Calculated properties

crystal  system  functional  remark  optical permittivity along a  optical permittivity along b  optical permittivity along c
anatase TiO2 with 1 La for Ti and 1 V for Ti in 8 formula units  lowest arrangement found, stress-free, space group Cm, the ideal anatase cell's axes a ≤ b  PBEsol on r2SCAN+rVV10 geometries  this method missed its lab check; functionals give different space groups  6.10  6.13  5.47
rutile-phase TiO2 doped substitutionally with 1 Ca in place of Ti and interstitially with 2 H per 16 formula units  energetically most favorable arrangement found, stress-free (P1), referred to the ideal rutile cell with a ≤ b  PBEsol on r2SCAN+rVV10 geometries  this method missed its lab check; the rutile cell can't hold a distortion that may lower it  6.66  6.67  7.72
rutile TiO2 with 1 Mg for Ti and 1 O vacancy in 8 formula units  lowest arrangement found, (101) film clamped to the lattice of IrO2, space group P1, the ideal rutile cell's axes  PBEsol  the same calculation in PBEsol on the r2SCAN+rVV10 structure missed its lab check; for one orientation of the dopants  6.19  6.02  6.85
rutile phase of TiO2  (111) film strained to 50% of the lattice mismatch with RhO2, space group C2/m, ideal rutile axes with a ≤ b  PBEsol on r2SCAN+rVV10 geometries  this method missed its lab check; its symmetry isn't settled  7.39  7.39  8.75
Sn-substituted anatase TiO2 (7 Sn on Ti sites per 8 formula units)  single quasirandom supercell with P-42m symmetry at zero stress, a ≤ b along the ideal anatase axes  PBEsol on r2SCAN+rVV10 geometries  this method missed its lab check  4.35  4.35  4.41
perovskite SrTiO3 supercell of 8 formula units with 1 Ti replaced by Zn and another 2 by Nb  lowest-energy configuration found, zero stress, space group P4, pseudocubic axes with a ≤ b ≤ c  LDA  the same calculation in PBEsol on the r2SCAN+rVV10 structure missed its lab check; functionals give different space groups  5.84  5.84  5.75
rutile TiO2 with 2 Al for Ti and 1 O vacancy in 8 formula units  lowest arrangement found, (001) film at +2% biaxial strain, space group Cm, the ideal rutile cell's axes a ≤ b  PBEsol  the same calculation in PBEsol on the r2SCAN+rVV10 structure missed its lab check  5.31  5.31  6.40
Er/Ta co-substituted anatase TiO2 with 1 Er and 1 Ta on the Ti sublattice per 8 f.u.  lowest in energy of the arrangements tried, cell shape and volume relaxed, space group P1, parent anatase cell axes with a ≤ b  PBEsol  the same calculation in PBEsol on the r2SCAN+rVV10 structure missed its lab check  6.15  5.97  5.47